Computed values

Sc3ZrFe8 [R3m]
functional: r2SCAN
plasma frequency: 3.08 eV
rms Fermi velocity ⟨v_F²⟩^(1/2): 4.42 ×10⁵ m/s
λ × ρ_0: 24.7 ×10⁻¹⁶ Ω m²
lowest plasma frequency ω_p: 2.97 eV
maximum plasma frequency: 3.13 eV
product of bulk resistivity and mean free path (ρ_0λ) along the optimal axis: 24.3 ×10⁻¹⁶ Ω m²

RbK2CdH5 [I4/mcm]
functional: r2SCAN
absolute value of the nuclear quadrupole coupling constant of potassium: 2.20 MHz
highest K NQR frequency: 1.11 MHz
principal EFG component V_zz at the Cd site: -3.49 ×10²¹ V/m²
EFG asymmetry parameter η at the Cd site: 0.00

CoIn2Se4 [I-42m]
functional: r2SCAN+rVV10
shortest Co–Se distance: 2.41 angstrom
shortest In–Se distance: 2.60 angstrom

BaEuPBr [R3m]
functional: r2SCAN+rVV10
m(Eu): 6.81 μB
m(P): -0.07 μB

La2ZnTiO6 [R-3]
functional: r2SCAN
mean atoms-in-molecules (AIM) charge on La: 2.15 e
mean atoms-in-molecules (AIM) charge on Zn: 1.37 e
mean atoms-in-molecules (AIM) charge on Ti: 2.31 e
mean atoms-in-molecules (AIM) charge on O: -1.33 e

K3NaBe2H8 [P-3m1]
functional: r2SCAN
electron effective mass m*: 0.59 m₀

BiGeTe3 [P-31m]
functional: r2SCAN+rVV10
elastic shear modulus: 13.0 GPa
elastic modulus: 33.0 GPa
Poisson's ratio (μ): 0.27
mass density: 6.48 g cm⁻³
bulk modulus: 21.4 GPa
universal anisotropy index A^U: 2.0

Cs2GeF4 [P21/m]
functional: r2SCAN
F 2p electron count per atom (filled states): 5.7
occupied F 2p band center relative to the valence band maximum: -2.52 eV

Fe3(PO4)2·8H2O [C2/m]
functional: r2SCAN+U+rVV10
elastic shear modulus: 27.4 GPa
elastic modulus: 69.5 GPa
Poisson's ratio (μ): 0.27
mass density: 2.79 g cm⁻³
bulk modulus: 46.2 GPa
universal anisotropy index A^U: 0.75
observed: density = 2.7 g/cm³ (vivianite, specific gravity of mineral)

W2MoCr [P4/mmm]
functional: r2SCAN
modulus of the Cr atomic spin moment with SO coupling: 0.17 μB
net μ_spin (SOC): 0.10 μB per formula unit

SrRh5P2 [Immm]
functional: r2SCAN
shortest Rh–P distance: 2.26 angstrom
shortest Sr–Rh distance: 3.19 angstrom

LaRhCuGaSn [P4/nmm]
functional: r2SCAN
La 5d electron count per atom (filled states): 2.1
band center ε_5d − E_F of occupied La states: -2.46 eV
La 4f electron count per atom (filled states): 0.2
band center ε_4f − E_F of occupied La states: -1.73 eV
Rh 4d electron count per atom (filled states): 8.4
band center ε_4d − E_F of occupied Rh states: -2.42 eV

Ta3WRu2 [Imma]
functional: r2SCAN
theoretical band gap including spin-orbit coupling: 0.00 eV

Sc3MgS [Pm-3m]
functional: r2SCAN
density of states at the Fermi level: 0.59 per eV per atom

Sr2FeVO6 [P4/mmm]
functional: r2SCAN+U
stiffness coefficient c11: 299 GPa
stiffness coefficient c12: 107 GPa
stiffness coefficient c13: 103 GPa
stiffness coefficient c33: 276 GPa
stiffness coefficient c44: 105 GPa
stiffness coefficient c66: 114 GPa

CuGa2GeO6 [P1]
functional: r2SCAN
ΔH_f: -1.68 eV/atom

ScVCu4Zn2 [P4/mmm]
functional: r2SCAN
density of states at the Fermi level: 0.29 per eV per atom

PaSnSe3 [P21/m]
functional: r2SCAN+rVV10
formation energy relative to the convex hull: 83 meV per atom
crystal binding energy relative to isolated atoms: 4.78 eV/atom
mass density: 5.95 g cm⁻³
formation energy with SOC: -1.086 eV/atom

CaFeSiO5 [C2/c]
functional: r2SCAN+U
mean atoms-in-molecules (AIM) charge on Ca: 1.64 e
mean atoms-in-molecules (AIM) charge on Fe: 2.04 e
mean atoms-in-molecules (AIM) charge on Si: 3.30 e
mean atoms-in-molecules (AIM) charge on O: -1.40 e

YGaAl4 [Immm]
functional: r2SCAN
absorption cross section per particle volume (C_abs/V) for a small sphere immersed in water, 400 to 700 nm: 7.9 μm²/μm³
absorption cross section per particle volume (C_abs/V) for a small sphere immersed in water, 700 to 1350 nm: 2.7 μm²/μm³

Nb8Fe2PdSb4 [I-42m]
functional: r2SCAN
principal EFG component V_zz at the Pd site: -0.29 ×10²¹ V/m²
EFG asymmetry parameter η at the Pd site: 0.00
absolute value of the nuclear quadrupole coupling constant of palladium: 4.59 MHz
highest Pd NQR frequency: 1.38 MHz
principal EFG component V_zz at the Sb site: 4.93 ×10²¹ V/m²
EFG asymmetry parameter η at the Sb site: 0.19

RhPd2Al3 [P4/mmm]
functional: r2SCAN
stiffness coefficient c11: 262 GPa
stiffness coefficient c12: 138 GPa
stiffness coefficient c13: 157 GPa
stiffness coefficient c33: 228 GPa
stiffness coefficient c44: 102 GPa
stiffness coefficient c66: 94.1 GPa

Hf2IrGa [P21/m]
functional: r2SCAN
ε_2^inter(0.5 eV): 55
ε_2^inter(0.75 eV): 41
ε_2^inter(1 eV): 34
ε_2^inter(1.25 eV): 29
ε_2^inter(1.5 eV): 22
ε_2^inter(2 eV): 19

Hf3CoIn [P21/m]
functional: r2SCAN
absorption cross section per particle volume (C_abs/V) for a small sphere immersed in water, 400 to 700 nm: 13 μm²/μm³
absorption cross section per particle volume (C_abs/V) for a small sphere immersed in water, 700 to 1350 nm: 5.2 μm²/μm³